Simulation summary

4H-silicon carbide, substitutional vanadium impurity at the silicon site adjacent to antisite silicon on the carbon sublattice, 4H polytype, charge 0, spin 1/2, on the quasi-cubic site of C and the quasi-cubic site of Si, about C1 symmetry, nucleus: Si with 3 Si at 2.18 to 2.19 Å and 1 V at 2.28 Å, part of the defect, 2.28 Å from the atom with the most spin by HSE (remark: the isotropic part lacks core polarization) -> Fermi-contact hyperfine coupling a for silicon-29 48.5 MHz, anisotropic ²⁹Si hyperfine constant b (A∥ = a + 2b) 1.07 MHz
zinc-blende SiGe (F-43m), substitutional vanadium impurity at the silicon site, an ordered alloy, charge -1, spin 1, about Td symmetry, nucleus: Si with 4 Ge at 2.39 to 2.40 Å, 7.87 Å from the atom with the most spin, mean of 12 alike by HSE (remark: the isotropic part lacks core polarization) -> Fermi-contact hyperfine coupling a for silicon-29 1.18 MHz, anisotropic ²⁹Si hyperfine constant b (A∥ = a + 2b) 0.18 MHz
α-quartz silica, Naᵢ-Mg_Si complex, charge 0, spin 1/2, about C1 symmetry, nucleus: Si with 4 O at 1.60 to 1.64 Å, 1.64 Å from the atom with the most spin by HSE (remark: the isotropic part lacks core polarization) -> Fermi-contact hyperfine coupling a for silicon-29 19.4 MHz, anisotropic ²⁹Si hyperfine constant b (A∥ = a + 2b) -1.43 MHz
c-silicon, Feᵢ-Au_Si complex, charge +1, spin 1, about Cs symmetry, nucleus: Si with 4 Si at 2.34 to 2.36 Å, 5.93 Å from the atom with the most spin by r2SCAN on HSE06 geometries (remark: may be spin-contaminated; the isotropic part lacks core polarization) -> Fermi-contact hyperfine coupling a for silicon-29 7.91 MHz, anisotropic ²⁹Si hyperfine constant b (A∥ = a + 2b) 2.01 MHz
sinoite (disilicon dinitride oxide), B_Si-Al_Si complex, charge 0, spin 1, about C1 symmetry, nucleus: Si with 1 O at 1.60 Å and 3 N at 1.70 to 1.81 Å, 4.29 Å from the atom with the most spin by r2SCAN on HSE06 geometries (remark: the isotropic part lacks core polarization) -> Fermi-contact hyperfine coupling a for silicon-29 13.0 MHz, anisotropic ²⁹Si hyperfine constant b (A∥ = a + 2b) 0.25 MHz
β-Si3N4 (P63/m), interstitial Rh, charge 0, spin 1/2, about C1 symmetry, nucleus: Si with 4 N at 1.73 to 1.75 Å, 3.18 Å from the atom with the most spin by PBEsol on HSE06 geometries (remark: the isotropic part lacks core polarization) -> Fermi-contact hyperfine coupling a for silicon-29 1.94 MHz, anisotropic ²⁹Si hyperfine constant b (A∥ = a + 2b) -0.39 MHz